DFT results

r2SCAN+rVV10, harmonic gives tetragonal magnesium mercury cadmium selenide (MgHg2CdSe4) (No. 121) a DFT (r2SCAN) frequency of the lowest-lying period-doubling lattice mode (imaginary taken as negative) of 8 cm⁻¹, a largest vibrational wavenumber at the Brillouin-zone centre (r2SCAN, LO shift omitted) of 281 cm⁻¹, a frequency of the lowest-lying optic mode at the Brillouin-zone centre (r²SCAN, imaginary taken as negative) of 20 cm⁻¹, a r²SCAN mean phonon frequency of 130 cm⁻¹, a zero-point energy (r2SCAN) of 24.1 meV/atom and a ratio of the frequencies just above and just below the lowest phonon gap in r2SCAN (1 for a gapless spectrum) of 1.18.
Boltzmann equation in PET-OMat, on a structure that the potential relaxed and DFT didn't predicts that tetragonal nickel tantalate (No. 136) (temperature: 300) has a wave-like tunneling fraction of κ_L at 300 K from the Boltzmann transport equation with a machine learning potential of 9.38 %, a four-phonon scattering fraction for heat-carrying phonons at 300 K (BTE, MLIP) of 9.5 %, a phonon MFP at 50% of cumulative κ_L at 300 K from the Boltzmann transport equation with an MLIP of 18.8 nm, a κ_ph(300 K) along a from Boltzmann transport with a machine-learned force field of 6.42 W m⁻¹ K⁻¹, a lattice thermal conductivity along the b axis at 300 K from the Boltzmann transport equation with a machine-learning potential of 6.42 W m⁻¹ K⁻¹ and a lattice thermal conductivity along the c axis at 300 K (BTE, MLIP) of 5.61 W m⁻¹ K⁻¹.